With r²SCAN+rVV10, we obtain for K8H3Br4Cl in R-3m a mean Bader basin volume (K) of 23.1 Å³, a mean Bader basin volume (H) of 25.7 Å³, a mean Bader basin volume (Br) of 45.5 Å³ and a mean Bader basin volume (Cl) of 38.0 Å³. With r2SCAN, we obtain for PrS₆Tm₃ in P2₁/m a mean Bader basin volume (Pr) of 19.2 Å³, a mean Bader basin volume (Tm) of 14.4 Å³ and a mean Bader basin volume (S) of 28.0 Å³. With r2SCAN, we obtain for Au₃Ba₂Pd in Pmm2 a mean Bader basin volume (Ba) of 26.4 Å³, a mean Bader basin volume (Pd) of 26.1 Å³ and a mean Bader basin volume (Au) of 29.5 Å³. With r²SCAN+rVV10, we obtain for AlInSe₃TeZn in P1 a mean Bader basin volume (Zn) of 15.3 Å³, a mean Bader basin volume (In) of 21.4 Å³, a mean Bader basin volume (Al) of 6.8 Å³, a mean Bader basin volume (Te) of 40.8 Å³ and a mean Bader basin volume (Se) of 34.6 Å³. Calculations on Au₆KRb₅ in Immm with r2SCAN yield a mean Bader basin volume (Rb) of 26.8 Å³, a mean Bader basin volume (K) of 21.1 Å³ and a mean Bader basin volume (Au) of 41.4 Å³. Calculations on Cu₃P₂S₈ in P-3m1 with r²SCAN+rVV10 yield a mean Bader basin volume (Cu) of 11.2 Å³, a mean Bader basin volume (P) of 10.0 Å³ and a mean Bader basin volume (S) of 27.1 Å³. Calculations on Cl₅CoTl₃ in I4/mcm with r²SCAN+U+rVV10 yield a mean Bader basin volume (Tl) of 29.2 Å³, a mean Bader basin volume (Co) of 12.4 Å³ and a mean Bader basin volume (Cl) of 29.0 Å³. With r2SCAN, we obtain for Li₃Cm(BO₃)₂ in P2₁/c a mean Bader basin volume (Li) of 3.1 Å³, a mean Bader basin volume (Cm) of 16.8 Å³, a mean Bader basin volume (B) of 1.6 Å³ and a mean Bader basin volume (O) of 16.5 Å³.